First-principles data

Calculations on monoclinic AcB₃O₆ (C2/c) with DFT-r2SCAN yield a V/N of 11.2 Å3/atom.
Calculations on the (001) surface of monoclinic Ti₁₀Ge₅N₁₈ (Cm) with DFT-r2SCAN yield a surface formation energy of 0.04 J m⁻².
With r2SCAN+rVV10, we obtain for Y3O4 (P-3m1) a ρ of 4.56 g/cc, an E_hull (compound itself excluded from the hull) of 210 meV atom⁻¹, a cohesive energy of the solid of 7.01 eV/atom and a DOS at EF of 0.09 per eV per atom.
With DFT-r2SCAN, we obtain for Y4Hg3F18 (I-43m) an incompressibility of 97 GPa.